compound, symmetry, case, method, result
C5HfNb2Ta2, C2/m, "Ge on the C site (next to 1 Hf, 2 Nb and 3 Ta), 1-in-15 replacement", r2SCAN, density of states within about 0.4 eV of the Fermi level 0.312 states/eV per atom
double perovskite InO6ReSr2 (010) surface, -, 8.6 Å thin film, r2SCAN, electron affinity 3.79 eV